Calculated properties

| formula | space group | system | method | calculated Kane energy of the transition across the least direct gap [eV] |
|---|---|---|---|---|
| NaSr3SiS3 | Pban | gap: HSE06, wavelength: 589, thickness: 500 | DFT (r2SCAN) | 0.69 |
| Ac7Ca14P6NI28 | P3, trigonal | gap: HSE06, wavelength: 589, thickness: 500 | DFT (r2SCAN) | 0.57 |